Compound, Space group, System, Method, Remark, Highest-frequency Γ mode without LO–TO splitting [1/cm]
InAl7As7P, Cm, -, PET-OMat-S (machine-learned potential), without LO-TO splitting, 409
Ir4CuAl3, Pmmm, -, SevenNet-0 (machine-learned potential), without LO-TO splitting, 321
CoCu3Pt4, P4/mmm, -, EAM (force field), without LO-TO splitting, 244
Mg2GeSiN4, I-4, -, PET-OMAD-S (machine-learned potential), without LO-TO splitting, 799
LiCuBi2Se4, P2/m, -, PET-OMat-S (machine-learned potential), without LO-TO splitting, 218
Sc5SiS4, I4/m, -, PBEsol, without LO-TO splitting, 397
Pt2Al3, P-3m1, "+2.4% uniaxial strain along [0001], other dimensions held", MEAM (force field), without LO-TO splitting, 403
Al5AgSeS7, R3m, -, PET-OMat-S (machine-learned potential), without LO-TO splitting, 442
RbTlRuF6, F-43m, -, SevenNet-l3i5 (machine-learned potential), without LO-TO splitting, 536
UCdO4, Cmmm, +2.4% strain applied along the [001] axis, r²SCAN, without LO-TO splitting, 721
SbTeO, I4/mmm, -, MACE-MPA-0 (machine-learned potential), doubtful: it relaxed to a cell whose proportions differ from the given one's by over 8%; without LO-TO splitting, 342
TiNbMn4, F-43m, -, MACE-MPA-0 (machine-learned potential), without LO-TO splitting, 296